First-principles data

| crystal | symmetry | system | method | remark | result | observed |
|---|---|---|---|---|---|---|
| TiFeB2 | Pmn21 | - | WC | not the ground state | density of states within about 0.2 eV of the Fermi energy 0.602 states/eV per atom; spin polarisation in the vicinity of the Fermi level 5.91 %; largest atomic spin magnetic moment 1.260 μB | - |
| Cu2Al5 | P-1 | (010) surface, 17.0 Å film | DFT (PBE) | - | E_vac − EF 4.17 eV | - |
| TiAu2 | I4/mmm | - | DFT (PBE) | - | density of states within about 0.2 eV of the Fermi energy 0.589 states/eV per atom; average band velocity magnitude at EF 2.484 10⁵ m/s; spin polarisation in the vicinity of the Fermi level 43.55 %; largest atomic spin magnetic moment 0.399 μB | - |
| NiCu₅(100) surface | C2/m | 11.4 Å thick layer | DFT (LDA) | doubtful: it includes the strain energy of another functional's geometry | specific surface energy 2.11 J m⁻² | - |
| Fe₂CoNi₂ | I4/mmm | - | DFT (PBEsol) | - | density of states within about 0.2 eV of the Fermi energy 1.112 states/eV per atom; spin polarisation in the vicinity of the Fermi level -34.85 %; largest atomic spin magnetic moment 2.425 μB | - |
| PtSSe | C2/m | freestanding sheet, 3 monolayers | DFT (LDA) | - | electron affinity 5.12 eV | - |
| rock-salt BaSe | Fm-3m | (110) surface, 6.9 Å film | PBEsol+D3 | - | electron affinity 2.57 eV | BaSe (cubic, Fm-3m): electron affinity 0.95 eV (298 K) |
| CrAu₇ | Fm3̄m | neutral Au-on-Cr antisite defect, 32 atoms per supercell | DFT (PBEsol) | - | density of states within about 0.4 eV of the Fermi energy 0.347 states/eV per atom; spin polarisation in the vicinity of the Fermi level 1.99 %; total spin magnetic moment of the cell 12.81 μB; largest atomic spin magnetic moment 3.619 μB | - |
| β-silicon nitride(0001) surface | - | 4.4 Å thick layer | WC | - | IP 5.87 eV | - |
| C49-titanium disilicide(100) surface | - | 3.5 Å thick layer | DFT (PBEsol) | - | average distance from each atom to its closest neighbor 2.435 Å; slab thickness d between the centres of the outermost atoms 2.366 Å; shortest interatomic distance d_min 2.373 Å | - |
| MgCo₂(101̄0) surface | P6₃/mmc | 12.3 Å thick layer | PET-OMat-S (machine-learned potential) | - | specific surface energy 1.57 J m⁻² | - |
| La4MgOS6 | P63mc | Bi substituting for Mg, 1 in 4 | PBE0+D3(BJ) | - | calculated widest band gap in the vicinity of the Fermi level 2.525 eV; calculated energy separation between the highest filled and lowest empty states 0.000 eV; total spin magnetic moment of the cell 1 μB; largest atomic spin magnetic moment 0.180 μB | - |
| In₅PAs₃Sb | R3m | - | DFT (PBEsol) | - | lowest optical phonon frequency at Γ (imaginary shown as negative) 26.06 1/cm | - |
| Ag3Ir | Pm-3m | - | LAK | - | density of states within about 0.4 eV of the Fermi energy 0.741 states/eV per atom; enthalpy of mixing ΔH_mix with respect to pure Fm3̄m iridium and Fm3̄m silver 422.2 meV atom⁻¹ | - |
| SrZrO3 | Pnma | (100) surface, 8.7 Å film | HSE06@PBE | doubtful: a single step from semilocal orbitals may not be sound here | calculated direct gap Eg,dir 5.279 eV | - |
| GaAlN₂(112̄0) surface | P3m1 | 4.7 Å thick layer | DFT (PBEsol) | - | specific surface energy 2.21 J m⁻² | - |
| 2H-tungsten telluride | - | neutral Te vacancy, biaxially strained by +2.4% in the (0001) plane, supercell of 24 atoms, tungsten-rich | DFT (PBE) | doubtful: it includes the strain energy of another functional's geometry | defect formation energy 2.93 eV | - |
| MgZnO2 | Pmn21 | (100) surface, 9.8 Å film | rigid-ion Morse (force field) | - | specific surface energy 1.27 J m⁻² | - |
| In₃PAs₂(100) surface | Imm2 | 8.5 Å thick layer | SevenNet-0 (machine-learned potential) | - | specific surface energy 0.43 J m⁻² | - |
| Nb₅Te₂S₂ | C2/m | - | PET-OMat-S (machine-learned potential) | - | volume per atom 19.5 Å³/atom | - |
| ZrTiO4 | I-4m2 | (100) surface, 7.8 Å film | DFT (PBEsol) | doubtful: it includes the strain energy of another functional's geometry | specific surface energy 0.69 J m⁻² | - |
| Sc₃InN₄ | Fmmm | neutral In vacancy, 32-site supercell, all Δμ = 0 relative to the elemental phases | AM05 | doubtful: it includes the strain energy of another functional's geometry | defect formation energy 4.94 eV | - |
| Y₂ScInN₄ | R3̄m | - | PET-OMAD-S (machine-learned potential) | without LO-TO splitting | highest phonon wavenumber at q = 0 (without LO–TO splitting) 591 1/cm | - |
| CoAl₇ | P2/m | - | DFT (PBEsol) | - | lowest optical phonon frequency at Γ (imaginary shown as negative) 38.90 1/cm | - |